At the PBEsol level, Hf₂TiInB₄ [P-6m2, No. 187] shows an enthalpy of formation of -0.88 eV/atom.

According to r²SCAN, ZnPtO₂ [P4₂/mmc, No. 131] has an enthalpy of formation of -0.98 eV/atom.

In the lab, FeF3 (R-3c) shows a formation enthalpy of -1042 kJ/mol (298 K). At the r²SCAN+U level, FeF3 [P6322] shows an enthalpy of formation of -2.62 eV/atom.

At the r²SCAN level, CdAs [Pbca] shows an enthalpy of formation of -0.16 eV/atom.